Simulation summary

DFT (LDA) predicts that Mn2Au10AlIn in I4/mmm (remark: doubtful: it includes the strain energy of another functional's geometry) has an energy of mixing from MnAu5In and MnAu5Al in the P4/mmm structure of 27.02 meV/atom.